At the HSE06 on r²SCAN geometries level, an O atom (bonded to 4 In; 3.81 Å from the defect) at an O vacancy (charge 0; the missing O was bonded to 1 In, 1 Ga and 2 Zn; nearest metals Ga at 1.6 Å, Zn at 1.9 Å, Zn at 2.5 Å, In at 2.5 Å and Ga at 3.5 Å) in non-crystalline InGaZnO4 formed by cooling at 3 kelvin per picosecond (remark: such values missed their lab check; a learned potential made the glass) shows a NQCC C_Q for ¹⁷O of 2.10 MHz.